Computed values

formula & symmetry & case & functional & theoretical minimum direct band gap [eV] \\
\hline
La2ScInO6 & #14 & under 6 GPa pressure & DFT-LDA & 3.781 \\
HgI & I4/mmm & at 0.5 GPa & DFT (r2SCAN) & 2.213 \\